Crystal & Case & Method & Remark & Fraction of the band's vibrational character from the assigned motion [%] \\
\hline
hydroxylated (001) surface of monoclinic ZrO2 with 7.5 bridging OH groups per nm² & band of the rock of CH3 bonded to Si (mixed with the antisymmetric Si-C stretch of CH3 bonded to Si; bend of OH bonded to two Zr; the 3rd highest in wavenumber of 3 such; 2 modes per cell) at the reacting site after the step O-H* + SiMe3(NMe2) → O-SiMe3* + HNMe2, cell area 1.1 nm² & r2SCAN+rVV10 & the product may have lower forms & 47 \\